Computed values

When Nb3WS7Se (P3m1, #156) is calculated with GFN1-xTB (tight binding), the density of states within about 0.4 eV of the Fermi energy is 0.762 states/eV per atom.